Calculated properties

At the r²SCAN molecular dynamics level, the recoil ejection of GeCl from the surface of Ge(111) with a monolayer of Cl in on-top sites (one per top-layer Ge) (kick along the outward normal to the group GeCl as a whole, which has 3 Ge-Ge bonds to the surface and whose Ge lies 2.16 Å below the highest atom, 1.25 nm² cell at 0 K, one trajectory after a recoil of 5.81 eV) shows a force pulling the GeCl back (at 181.24 fs) of 0.43 eV/Å, a force pulling the GeCl back (at 221.42 fs) of 0.35 eV/Å and a force pulling the GeCl back (at 261.61 fs) of 0.25 eV/Å.